Simulation summary

Q: What does ωB97M-V//ωB97X-D3(BJ) give for gaseous ZrH3 (name: zirconium trihydride) (remark: a ground state's spin is unsure)?
A: The EA_adiab is 0.72 eV.

Task: estimate the RPBE//rev-vdW-DF2 result for the fragmentation of surface-bound Mo(PF₃)₆ into surface-bound Mo(PF₃)₅ and PF₃ on the (001) face of beta-Mo₂N terminated by molybdenum and nitrogen (remark: a lower path, on which other bonds change too, may exist; only an estimate, as no saddle converged; further bonds break past the saddle; the reactant is unbound in this method, so this means little).
Answer: energy barrier for the surface reaction from the adsorbed initial state 1.93 eV

Q: What does r²SCAN on HSE06 geometries give for the (F_O + F_O) complex in HfZrO₄ (HZO) (space group Pc) (polar orthorhombic phase, Hf and Zr in alternate (001) planes, charge +1, spin 1/2, on the O site with 1 Hf and 2 Zr at a mean 2.11 Å and the O site with 2 Hf and 1 Zr at a mean 2.11 Å, about C1 symmetry, nucleus: F with 2 Zr at 2.18 to 2.30 Å, 1 Hf at 2.23 Å and 1 O at 2.47 Å, part of the defect, 2.18 Å from the atom with the most spin) (remark: this charge is never the stable one)?
A: The Voronoi spin population of the atom is 0.025 electrons.

Q: What does HSE06 hybrid DFT give for the (Fᵢ + Ca_Hf) complex in monoclinic hafnium oxide (net spin 0 μB at charge -1 and 1 μB at charge -2) (remark: the same atoms are lower as another defect; it has rearranged away from the named sites; one charge is never the lowest (negative U))?
A: The mass-weighted structural difference ΔQ = (Σ m_i ΔR_i²)^½ between charge states -1 and -2 is 4.18 amu^½ Å and the largest atomic displacement between the -1 and -2 charge states is 0.52 Å.

Task: estimate the r²SCAN ΔSCF on r²SCAN+rVV10 geometries result for a surface Ga atom (bonded to 3 N, and to Cl of the adsorbate; 0.1 Å below the adsorbate-free surface's top heavy atom; Ga-N 1.84 to 1.95 Å, Ga-adsorbate Cl 2.34 Å; one of 2 alike) beside intact adsorbed TaCl5 on clean GaN(101̄0) (coverage 1.01 per nm²) (remark: its lab check passed, but had no case like this; partly dissociated, with a bond stretched by over 18%).
Answer: ΔBE(Ga 2p3/2) vs. the substrate peak 0.27 eV, Ga 2p3/2 initial-state shift vs. the substrate line 0.19 eV and Ga 2p3/2 core-level shift from the substrate line (final-state part only) 0.08 eV

Task: estimate the B3LYP-D4/C-PCM result for the first transition state in the aqueous cleavage of the Si-N bond of SiCl(OH)2-NHSiH3 (a cluster model of nitride with leftover Cl) by two HF (3 further explicit waters, etchant at 1 mol/L, its parts already together, associative path; at this point: Si-F forms and 2 H transfers).
Answer: internuclear distance of the scissile Si–N bond to the leaving group 1.704 Å, imaginary frequency magnitude 179 cm⁻¹, length of the forming Si–F bond 2.240 Å and attack angle relative to the bond to the leaving group 80 deg

Q: What does optB88-vdW//rev-vdW-DF2 give for N(CH₃)₂ adlayer on Al-terminated D0_23 ZrAl₃(110) (1.47 nm² cell) (remark: not checked against measurements)?
A: The mean formation energy per adsorbate at 0.7 per nm², referenced to CH₄(g), NH₃(g) and H₂(g) is 0.18 eV, the mean formation energy per adsorbate at 1.4 per nm², referenced to CH₄(g), NH₃(g) and H₂(g) is 0.19 eV, the mean formation energy per adsorbate at 2.0 per nm², referenced to CH₄(g), NH₃(g) and H₂(g) is 0.18 eV, the mean formation energy per adsorbate at 2.7 per nm², referenced to CH₄(g), NH₃(g) and H₂(g) is 0.41 eV, the mean formation energy per adsorbate at 3.4 per nm², referenced to CH₄(g), NH₃(g) and H₂(g) is 0.54 eV and the mean formation energy per adsorbate at 4.1 per nm², referenced to CH₄(g), NH₃(g) and H₂(g) is 0.62 eV.

Q: What does B3LYP-D4/C-PCM with no outer waters give for the [Zr(C₁₀H₁₄N₂O₈)(H₂O)₂]²⁺ complex in water (dodecahedral, singlet, ligand bound by 2 amine N and 4 carboxyl O, protonated at carboxyl O ×2; ligand, in any protonation state: ethylenediaminetetraacetate)?
A: The bond length r(O-H) at the H bearing the most positive charge is 0.980 Å, the zero-point energy is 824.7 kJ/mol and the coordination number of the Zr center is 8.

Q: What does RPBE//rev-vdW-DF2 give for the splitting of surface-bound SiBr₂N(CH₃)₂ into surface-bound N(CH₃)₂ and SiBr₂ on the Si-terminated (210) face of HfSi (b shortest, a longest) (remark: a bond is so stretched that an adsorbate may be little more than its pieces; the barrier may be far too high, as the path may not begin at the reactant's lowest pose)?
A: The energy barrier for the surface reaction from the adsorbed initial state is 0.95 eV.

Task: estimate the r²SCAN-D4/SMD//B3LYP-D4 result for the aqueous cleavage of the Si-Ge bond of Si(OH)2-Ge on an edge of a ten-atom cage cut from silicon and capped with H, as on a (100) face, with Si elsewhere (a cluster model of SiGe) by HF2⁻ (3 further explicit waters, etchant at 1 mol/L, associative path) (remark: this method missed its lab check).
Answer: ΔG of the reactant complex vs. separated reactants (25 °C) 4.6 kJ/mol, ΔG_TS1 relative to the sum of the isolated reactants (Si–F bond making, T = 25 °C) 33.6 kJ/mol, ΔG of the first intermediate (adduct) vs. separated reactants at 25 °C 11.7 kJ/mol, ΔG‡(TS2) with respect to the separated reactants for Si–Ge bond scission at 25 °C 17.5 kJ/mol, G_rel of intermediate 2 after bond scission and attachment of a new group to the center (25 °C, reference: separated reactants) -6.6 kJ/mol and Gibbs energy ΔG of transition state 3 (hydrogen transfer step) with respect to infinitely separated reactants at 25 °C -1.3 kJ/mol

Task: estimate the HISS result for an interstitial H defect in the near-interface region of a SiO₂/4H-SiC(112̄0) stack (2.2 Å into the amorphous SiO2 from interface 1, bonded to 1 O at charge +1, bonded to 1 O at charge -1, Fermi level at the VBM of 4H-SiC, against H2 molecules) (remark: one site in one model; includes a wider rearrangement of the stack; the defect moves or rebonds away from this site; its depth differs with its charge; not checked against measurements).
Answer: defect formation energy E_f for q = +1 -4.54 eV

Task: estimate the r2SCAN meta-GGA result for a Ga atom (bonded to 4 O; 3.58 Å from the defect) at an O vacancy (charge 0; the missing O was bonded to 2 Ga and 1 Zn; nearest metals Ga at 1.5 Å, Ga at 1.7 Å, Ga at 3.5 Å, Ga at 3.6 Å and Zn at 3.6 Å) in amorphous gallium zinc oxide with an atomic Ga:Zn ratio of 1:1 (remark: not checked against measurements; a learned potential made the glass; includes a lasting rearrangement of the glass; with the core hole its sign may differ).
Answer: initial-state contribution to the Ga 1s binding energy shift from the average over Ga atoms in the defect-free film -0.07 eV and defect-induced initial-state shift in the Ga 1s binding energy of the same atom -0.06 eV

Q: What does RPBE//rev-vdW-DF2 give for the surface step RuH₂(PF₃)₄* + H* → RuH(PF₃)₄* + H₂* on the Al-terminated RuAl(100) surface carrying 13.6 preadsorbed H per nm² (1.61 nm² cell) (remark: the clean surface's value is doubtful; the clean surface's cell may differ in width)?
A: The ΔΔE_TS (covered − clean, each vs. gas phase) is -0.13 eV.

Task: estimate the optB88-vdW//rev-vdW-DF2 result for atomic F adsorbed on Co/Si-terminated CoSi2(110) (remark: the same calculation in rev-vdW-DF2 missed its lab check).
Answer: adsorption energy E_ads (negative = bound) -5.07 eV and E_form using HF gas and H₂ gas as references -1.28 eV

Task: estimate the r²SCAN+rVV10 result for the band of the N-H stretch of hydrogen-bonded NH bonded to two Si (one mode per cell) at the reacting site after the step Ru(chd)(CO)3 → Ru(chd)(CO)2* + CO (chd = 1,3-cyclohexadiene) on (0001) surface of β-Si₃N₄ bearing 6.0 NH₂ and 6.0 NH per square nanometer (1.5 nm² cell) (remark: the product may have lower forms).
Answer: average length of the bonds undergoing the stretching vibration 1.013 Å, Cartesian spring constant between the bonded atoms along the internuclear axis 40.8 eV/Å² and H-bond contact distance between H and N 2.16 Å

Q: What does r²SCAN+rVV10 give for O adsorbed on clean Ta(110), coverage 1.1 nm⁻² (0.92 nm² cell) (remark: from a provisional projection)?
A: The O-Ta ICOHP (avg.), added O attached to 3 Ta is -4.77 eV and the ICOBI_avg (O–Ta) for added O with 3 O–Ta bonds is 0.59.

Q: What does r²SCAN ΔSCF give for the (V_O + Mg_Zr) complex in m-zirconia (charge -2, on the O site with 4 Zr at 2.15 to 2.27 Å, atom: O with 2 Zr at 2.00 to 2.09 Å and 1 Mg at 2.02 Å, 2.0 Å from the defect) (remark: such values missed their lab check)?
A: The ΔE_B(O 1s) relative to the same site in the perfect lattice is -0.76 eV, the O 1s XPS chemical shift vs. the mean of all oxygen sites in the defect-free crystal is -0.99 eV, the initial-state term of ΔE_B(O 1s) (defective minus perfect crystal, same site) is -0.85 eV and the final-state term of the O 1s CLS (referenced to the equivalent site in the defect-free bulk) is 0.09 eV.

Task: estimate the PBEsol at r²SCAN's lattice result for the (N_O + Ca_Ga) complex in beta-gallium oxide (charge +3, at a 6-fold site of Ga and a 3-fold site of O, C1 symmetry, local vibrational mode: the highest of 2) (remark: its lab check passed, but had no case like this).
Answer: harm. freq. 1080 cm⁻¹

Q: What does r2SCAN meta-GGA give for an O atom (neighbours Ga at 1.88 Å (which has 4 O), Ga at 1.90 Å (4 O), Ga at 1.91 Å (4 O); 2.08 Å from the defect) at an O vacancy (charge +2; the missing O was bonded to 3 Ga; nearest metals Ga at 2.0 Å, Ga at 2.1 Å, Ga at 2.2 Å, In at 3.2 Å and Ga at 3.7 Å) in amorphous indium gallium oxide with an atomic In:Ga ratio of 1:2 (remark: such values missed their lab check; a learned potential made the glass; includes a lasting rearrangement of the glass)?
A: The oxygen-17 quadrupolar coupling C_Q is 6.89 MHz and the asymmetry parameter η of the electric field gradient tensor is 0.26.

Task: estimate the r²SCAN + T-matrix and Boltzmann transport result for a Be_Zn center in ZnInGaO₄ (indium gallium zinc oxide) (space group R3m) (ordered model, neutral, 1e20 defects/cm³) (remark: this method missed its lab check; the real, disordered material conducts heat much less well).
Answer: lattice contribution to the thermal conductivity in the c direction at 300 K 16.1 W/(m·K)

Task: estimate the r²SCAN+rVV10 result for the band of the rock of CH3 bonded to N (mixed with the antisymmetric deformation of CH3 bonded to N; the highest in wavenumber of 3 such; 3 modes per cell) at the reacting site after the step B-O-H* + Hf(NMe2)4 → B-O-Hf(NMe2)3* + HNMe2 (earlier: BCl3 binds at O-H and loses Cl as HCl, then H2O replaces the grafted group's Cl with OH, releasing HCl (twice)) on SiO₂(101) (α-cristobalite, 4.9 single silanols/nm²) (1.6 nm² cell) (remark: not checked against measurements; the product may have lower forms).
Answer: IR intensity per cell with the field normal to the surface 26 km/mol

Task: estimate the HSE06 hybrid DFT result for a Pt_Ge center in diamond-cubic germanium (at the measured lattice, charge -1, spin 1/2, about Cs symmetry, nucleus: Ge with 4 Ge at 2.44 to 2.45 Å, 4.02 Å from the atom with the most spin, mean of 2 alike) (remark: sensitive to the k-mesh; rough, as it's sensitive to the k-mesh; the isotropic part lacks core polarization).
Answer: isotropic component of the germanium-73 hyperfine tensor -18.0 MHz and ⁷³Ge axial hyperfine parameter b (defined by A∥ = a + 2b) -2.33 MHz

Task: estimate the HSE06 hybrid DFT result for a Rh_Ti center in rhombohedral barium titanate (space group R3m) (remark: less sure for a partly filled d or f shell; the host's gap is unsure).
Answer: (1+/0) thermodynamic transition level above the valence band edge 1.18 eV, donor ionization energy (1+/0) 2.98 eV, acceptor ionization energy (0/1−) 1.44 eV, (0/1−) thermodynamic transition level below the conduction band edge 2.72 eV, (1−/2−) thermodynamic transition level above the valence band edge 3.25 eV and (1−/2−) thermodynamic transition level below the conduction band edge 0.91 eV

Task: estimate the r²SCAN+rVV10 result for the band of the bend of OH bonded to Al and Hf (the higher in wavenumber of 2 such; one mode per cell) at the reacting site after the step O-H* + HfCl4 → O-HfCl3* + HCl on AlN(101̄0) fully covered with Al–OH and N–H groups (one adsorbate per top-layer Al or N) (0.9 nm² cell) (remark: the product may have lower forms).
Answer: harm. freq. 1064 cm⁻¹ and ω_harm (D in place of H) 800 cm⁻¹